Relaxed structures from a DFT study of the gas-phase ligand exchange HfHF3 + BH3 → HfH2F2 + BH2F

They can include metastable forms and fragments. Learned potentials proposed many of the starting structures.

The reactants' complex (1 B, 3 F, 4 H and 1 Hf atoms, singlet), relaxed in ωB97X-D3(BJ):
9
pbc="F F F"
Hf 0.96 -0.123 -0.337
F 1.052 -1.529 -1.614
F 1.594 1.469 -1.163
F 2.13 -0.55 1.101
H -0.394 0.958 0.938
B -1.199 0.153 0.421
H -1.091 0.313 -0.815
H -0.74 -0.986 0.657
H -2.313 0.295 0.812
